Calculations on a neutral cadmium vacancy (V_Cd) in ZrCd (P4/nmm) (Cd-rich environment, 36 atoms per supercell) with r2SCAN meta-GGA yield a defect formation enthalpy ΔHf of 1.30 eV.